First-principles data

The reaction Si-O + HBr → Si-Br + H-O of one molecule with one Si-O bond in BPSG with an atomic ratio B:P:Si = 3:2:14 (modeled as Si$_{28}$B$_6$P$_4$O$_{75}$) (representative scissile bond of 1.62 Å, attacked Si center 4-fold coordinated by O, departing O 2-fold by Si with a bond angle of 142°) was studied in rev-vdW-DF2 on r²SCAN+rVV10 geometries (remark: barely checked against measurements; the glass is a bond-switching model; probably about 0.2 eV too low, to judge by coupled cluster on molecules; the attacked bond doesn't fully break), where its saddle-point energy (isolated molecule + pristine glass taken as zero) equals 1.67 eV and its reaction barrier measured from the molecule's most stable state beside the bond equals 2.12 eV.